formula, space group, system, functional, remark, result
Y2AlN3, Immm, -, PET-OMat-S+D3(BJ) (machine-learned potential), -, average volume per atom 12.5 A^3/atom
CaPb3F8, Pm-3m, -, r²SCAN, -, aggregate shear-wave velocity V_S 2.033 km s⁻¹; θ_D from elastic constants 268.1 K
Hg2Ag3, C2/m, -, MACE-MPA-0 (machine-learned potential), -, bulk modulus 67 GPa
In4GaSb5, "Imm2, no. 44", -, optB88-vdW, doubtful: it includes the strain energy of another functional's geometry, enthalpy of formation -0.09 eV atom⁻¹
Sc4In2C, "I4/mmm, no. 139", -, MACE-MPA-0 (machine-learned potential), -, lowest optical-branch frequency at the BZ center (negative for an imaginary mode) 69.46 cm^-1
Ge3SeTe2, "P3m1, no. 156", -, GGA-PBEsol, -, lowest optical-branch frequency at the BZ center (negative for an imaginary mode) 63.21 cm^-1
V5FeRu2, "Cmmm, no. 65", -, PET-OMat-S (machine-learned potential), -, aggregate shear-wave velocity V_S 3.488 km s⁻¹; θ_D from elastic constants 492.2 K
In3Ga3SSe5, "Cm, no. 8", +1.5% (001) biaxial strain, SevenNet-0+D3(BJ) (machine-learned potential), without LO-TO splitting, highest phonon wavenumber at q = 0 (without LO–TO splitting) 284 cm^-1
Ti3HfZn4, "P4/mmm, no. 123", -, MACE-MPA-0 (machine-learned potential), -, Hill shear modulus 47.98 GPa; VRH Young's modulus 124.7 GPa; C11 123.9 GPa; C12 95.20 GPa; C13 93.17 GPa; C33 124.2 GPa
LuCoC2, "Amm2, no. 38", +1.5% [001]/[010] shear strain, HSE, doubtful, mean magnitude of the group velocity on the Fermi surface 2.640 10⁵ m/s
MgCuAl, "Imma, no. 74", 5 GPa, PET-OMAD-S (machine-learned potential), -, lowest optical-branch frequency at the BZ center (negative for an imaginary mode) 83.70 cm^-1
PdNiGeSi, "Pmc21, no. 26", -, GGA-PBEsol, without LO-TO splitting, highest phonon wavenumber at q = 0 (without LO–TO splitting) 372 cm^-1